According to r2SCAN on r2SCAN+rVV10 geometries, a surface Zr atom (bonded to H and 6 O; 1.3 Å below the adsorbate-free surface's top heavy atom) beside reacted SiHMe3 (split into C3H9Si (on O) and H (on Zr)) on clean monoclinic ZrO2(-111) surface (adsorbate coverage of 0.75 per nm²) (remark: other products may be lower) has a Bader charge of Zr (ground state) of 2.56 e and a Bader charge of Zr (with the core hole, counting its charge) of 2.56 e.
According to DFT (r2SCAN), a fluorine-for-oxygen substitution neighboring hydrogen at an interstitial site (F_O–H_i) in ordered Hf0.5Zr0.5O2 (space group Pc) (0 charge state, polar o-phase, Hf and Zr ordered on alternate (001) planes, O site with O–Zr = 2.04–2.16 Å (×2) and O–Hf = 2.13 Å (×1)) has a Bader charge of Zr (one atom 2.1 Å from the defect's centre) of 2.60 e, a Bader charge of Zr (one atom 2.2 Å from the defect's centre) of 2.68 e, a Bader charge of O (one atom 2.4 Å from the defect's centre) of -1.35 e, a Bader charge of Hf (one atom 2.5 Å from the defect's centre) of 2.66 e, a Bader charge of O (mean over 2 atoms 2.7 Å from the defect's centre) of -1.31 e and a Bader charge of O (mean over 2 atoms 2.8 Å from the defect's centre) of -1.32 e.
At the DFT (r2SCAN) level, a zirconium-for-silicon substitution neighboring interstitial oxygen (Zr_Si–O_i) in alpha-quartz SiO2 (space group P3221) (charge 0, atom: Zr with 5 O at 1.94 to 2.17 Å, part of the defect) shows a Bader charge of Zr (ground state) of 2.62 e.
According to r2SCAN (VASP), Zr_Ga at the (110) APB in GaAs (space group F-43m) (with an in-plane translation away from the ideal structure, q = +1) has a Bader charge of Zr (on the site nearest the fault plane) of 1.6 e, a shortest Zr-As distance (on the site nearest the fault plane) of 2.584 Å, a displacement of Zr off its site (on the site nearest the fault plane) of 0.96 Å, a Bader charge of Zr (far from the fault) of 1.7 e, a shortest Zr-As distance (far from the fault) of 2.592 Å and a displacement of Zr off its site (far from the fault) of 0.01 Å.
At the DFT (r2SCAN) level, a Zr atom (bonded to 6 O at 2.10 to 2.41 Å and 1 C at 2.17 Å; bonded to the added C; 2.7 Å into the orthorhombic Hf0.5Zr0.5O2 from the electrode's outer plane that the polarization points away from) at C on O's site (1.4 Å outside the electrode's outer plane that the polarization points away from) in a stack of orthorhombic Hf0.5Zr0.5O2 between TiN(111) electrodes with 5.6 more O per nm² (remark: one small model of the interface; the oxide has a head-to-head domain wall) shows a Bader charge of Zr (ground state) of 2.49 e and a gain of electrons on the atom with a core hole (in the bands within about 1 eV of the Fermi level) of 0.78.
At the r2SCAN on r2SCAN+rVV10 geometries level, a Zr atom (bonded to 3 N and 5 C, and to O of the surface) of intact adsorbed ZrCp(NMe2)3 on Ru(0001), with a quarter layer of O in hcp hollows (2×2) (coverage 0.99 per nm²) shows a Bader charge of Zr (ground state) of 2.32 e, a Bader charge of Zr (with the core hole, counting its charge) of 2.13 e and an adsorbate's gain of Bader electrons with the core hole (which overstates the charge transfer) of 0.80.
At the DFT (r2SCAN) level, an aluminum-for-silicon substitution (Al_Si) in ZrSiO4 (space group I41/amd) (charge -1, atom: Zr with 8 O at 2.14 to 2.30 Å, 3.0 Å from the defect) shows a Bader charge of Zr (ground state) of 2.74 e and a change in the Bader charge of Zr (from the perfect crystal) of -0.01 e.
According to DFT (r2SCAN), a Zr atom (bonded to 7 O at 2.01 to 2.52 Å; 5.4 Å into the monoclinic ZrO2(010) from the electrode's outer plane) in a stack of metal-insulator-metal stack of monoclinic (010) ZrO2 with (001) TiN electrodes (remark: one small model of the interface; the stack has a lower, rebuilt form; the stack's own moments are left out) has a Bader charge of Zr (ground state) of 2.64 e.
At the DFT (r2SCAN) level, Zr on Ta's site in amorphous TaN (mean over sites) (remark: a learned potential made the glass) shows a Bader charge of Zr of 1.84 e, a Bader volume of Zr of 11.8 Å³, a magnetic moment of Zr of 0.0 μB and a distance from Zr to its nearest atom of 2.12 Å.
According to r2SCAN+rVV10, single Zr adatom on a free-standing pristine 1T-PtS2 monolayer (relaxed adsorption geometry) has a Bader charge of Zr of 1.96 e, a Hirshfeld moment of Zr of 0.00 μB, a net spin moment of 0 μB, a shortest Zr-S distance of 2.43 Å and a shortest Zr-Pt distance of 2.72 Å.
At the r2SCAN on r2SCAN+rVV10 geometries level, a Zr atom (in Cl3Zr; bonded to 3 Cl, and to 3 O of the surface) of the adsorbed product of the step O-H* + ZrCl4 → O-ZrCl3* + HCl on hydroxylated monoclinic HfO2 (-111) facet with 2.3 terminal OH and 2.3 μ-OH groups per nm² (adsorbate coverage of 0.76 per nm²) (remark: the product may have lower forms) shows a Bader charge of Zr (ground state) of 2.52 e, a Bader charge of Zr (with the core hole, counting its charge) of 2.49 e and an adsorbate's gain of Bader electrons with the core hole (which overstates the charge transfer) of 0.53.
At the r2SCAN+rVV10 level, Zr adatom on free-standing N-doped monovacancy graphene, with the 3 atoms around the C vacancy replaced by N (relaxed adsorption geometry) shows a Bader charge of Zr of 1.78 e, a shortest Zr-N distance of 2.07 Å and a shortest Zr-C distance of 2.34 Å.
According to r2SCAN (VASP), Zr_In at the ISF on the (111) plane in InSb (space group F-43m) (in the q = +1 charge state) has a Bader charge of Zr (on the site nearest the fault plane) of 1.5 e, a shortest Zr-Sb distance (on the site nearest the fault plane) of 2.833 Å, a displacement of Zr off its site (on the site nearest the fault plane) of 0.03 Å, a Bader charge of Zr (far from the fault) of 1.5 e, a shortest Zr-Sb distance (far from the fault) of 2.833 Å and a displacement of Zr off its site (far from the fault) of 0.02 Å.
According to DFT (r2SCAN), a zirconium-for-aluminum substitution (Zr_Al) in TiAl3 (space group I4/mmm) (most favorable crystallographically distinct site) has a Bader charge of Zr of 0.57 e, a magnetic moment of Zr of 0.0 μB, a relaxation volume of 9.1 Å³, a shortest Zr-Ti distance of 2.82 Å and a shortest Zr-Al distance of 2.90 Å.